Calculated properties

| formula | space group | system | method | remark | result |
|---|---|---|---|---|---|
| Mo interstitial defect in hydrogenated a-C with 36 at.% H | - | charge state +1, E_F at midgap, averaged over the lowest-energy site of each cell | r²SCAN | not checked against measurements; the glass is a bond-switching model | solution energy (against bulk Mo) 3.33 eV; solution energy (against a free Mo atom) -2.28 eV |
| an isolated pair of neutral As and Rb atoms | - | lowest electronic state found, spin-unrestricted | scalar-relativistic r2SCAN | - | expectation value of S² (0.7 Å apart) 0.00; expectation value of S² (0.8 Å apart) 0.00; expectation value of S² (0.9 Å apart) 0.00; expectation value of S² (1 Å apart) 0.00; expectation value of S² (1.1 Å apart) 0.00; expectation value of S² (1.2 Å apart) 0.00 |
| 2H-WSe2 | P63/mmc | Be on W's site, in the growth that favours it most, with chemical potentials relative to the elements of -1.88 eV for Be and -1.83 eV for W | r2SCAN+rVV10 with HSE06 band edges | the defect may not keep this charge in a larger cell; not checked against measurements | formation energy with Fermi level at valence band top (charge +2) 4.33 eV |
| Yb-doped wurtzite GaN with Yb on 33.3% of cation sites | - | zero stress, one Ga32Yb16N48 special quasirandom structure (SQS) | PBEsol | the same calculation in r2SCAN+rVV10 missed its lab check | optical permittivity perpendicular to c 6.34; optical permittivity along c 6.51 |